Computed values

PET-OMat-S+D3(BJ) (machine-learned potential) gives KSrHfBiO6 (F-43m) (+0.75% biaxial strain in the (111) plane) a mean atomic volume of 14.5 A^3/atom. DFT-PBEsol predicts that SnW2SiO8 (Imm2, no. 44) has a ρ_calc of 8.353 g/cc, a mean distance to the closest neighbouring atom of 1.871 Å, a unit-cell edge length a of 6.352 Å, a unit cell dimension b of 6.492 Å, a c-axis lattice parameter of 6.194 Å and a mean distance between the tungsten site and the 6 closest atoms of 2.011 Å.